DFT results

MgZnO2 (Cmmm), +0.75% biaxial strain in the (001) plane; PBEsol (remark: without LO-TO splitting); ω_max(Γ): 586 cm⁻¹
rhombohedral Cd3HgTe4 (R3m, rhombohedral), 1 GPa; Stillinger-Weber (force field); min. optical phonon freq. at Γ (imag. as negative): 31.63 cm⁻¹
YBS3 (C2/m); TASK; directional harmonic mean hole mass ⟨1/mh*⟩⁻¹: 0.812 m0
ZrCuGa (F-43m); PBEsol; Hill-averaged Poisson ratio: 0.279; vL (polycrystal): 5.419 km/s; transverse wave speed cT in a polycrystalline solid: 3.002 km/s; Debye temperature from elastic constants: 385.4 K
monoclinic In3Ga2P4Sb (Cm, monoclinic); PET-OMAD-S (machine-learned potential); Voigt–Reuss–Hill shear modulus: 31.75 GPa; VRH Young's modulus: 81.62 GPa; highest phonon frequency at q = 0 for the cell used in the calculation: 349.5 cm⁻¹; excess enthalpy over a mechanical mixture of Cm In5P4Sb and Cm Ga5P4Sb: 4.371 meV atom⁻¹; Hill-averaged Poisson ratio: 0.285; theoretical Vickers hardness (Hv, empirical model): 4.795 GPa
rhombohedral RuCuAl2 (R3m, rhombohedral); PBEsol (remark: without LO-TO splitting); ω_max(Γ): 355 cm⁻¹
orthorhombic Cs4Cu2AuAg (Pmm2, orthorhombic); HSE06 (remark: doubtful: it relaxed to a cell whose proportions differ from the given one's by over 8%); mean atomic volume: 43.5 Å³/atom
tetragonal Cd8SeTe7 (P-42m, tetragonal); PBEsol+D3(BJ) (remark: doubtful: it includes the strain energy of another functional's geometry); formation energy per atom: -0.29 eV atom⁻¹
rhombohedral Nb2W2C3 (R3m, rhombohedral); PET-OMAD-S (machine-learned potential); mean atomic volume: 11.6 Å³/atom
Fe3AlNi2 (P3m1); r²SCAN; calculated energy gap: 0.00 eV
Cs2MoOF5 (I4mm); PBEsol; total magnetic moment per atom: 0.11 μB/atom
Ba2SrInC (P4/mmm); HSE06; DOS near EF (about ±0.2 eV): 1.363 states/eV per atom
PbGe4C (P3m1); LDA (VWN); DOS near EF (about ±0.2 eV): 0.263 states/eV per atom
orthorhombic Ag2HgGeS2Te2 (Fmm2, orthorhombic), same cell size and shape as Ag2HgSnS2Te2; PBEsol (remark: without LO-TO splitting); ω_max(Γ): 303 cm⁻¹
tetragonal ScPt2Zn (I4/mmm, tetragonal), under uniaxial strain of -1.5% in the [100] direction; HISS; DOS near EF (about ±0.2 eV): 0.224 states/eV per atom; mean Fermi velocity ⟨vF⟩: 9.560 10⁵ m/s; strain energy per atom: 1.624 meV atom⁻¹; uniaxial stress (tension positive): -2.155 GPa
monoclinic Hf2Pt2ZnHg (C2/m, monoclinic), biaxially strained by +1.6% in the (001) plane; HSE06; calculated energy gap: 0.00 eV
triclinic Cu2Al2Te2SeS (P1, triclinic); HSE06; highest phonon frequency at q = 0 for the cell used in the calculation: 399.0 cm⁻¹; excess enthalpy over a mechanical mixture of C2 Cu2Al2SeS3 and C2 Cu2Al2Te3Se: 19.41 meV atom⁻¹
rhombohedral GeBiTe3 (R-3, rhombohedral), under uniaxial strain of +4.5% in the [1-100] direction; HSE06+D3(BJ); min. optical phonon freq. at Γ (imag. as negative): 32.59 cm⁻¹
orthorhombic GaB2Sb3 (Imm2, orthorhombic); MACE-MPA-0 (machine-learned potential); mean atomic volume: 21.5 Å³/atom
orthorhombic Cu2SiO3 (Imm2, orthorhombic); r²SCAN; formation energy per atom: -1.47 eV atom⁻¹
cubic MgPd2Sn (Fm-3m, cubic); PBEsol+D3(BJ)-ATM (remark: without LO-TO splitting); ω_max(Γ): 262 cm⁻¹
tetragonal Rb2MoCl4Br2 (I4/mmm, tetragonal); r²SCAN; formation energy per atom: -1.64 eV atom⁻¹
tetragonal Zr2CuHg (P4/mmm, tetragonal); PBEsol; bulk modulus B0: 119 GPa
cubic TiFeCuIn (F-43m, cubic); PBEsol (remark: not the ground state); Debye temperature from elastic constants: 333.1 K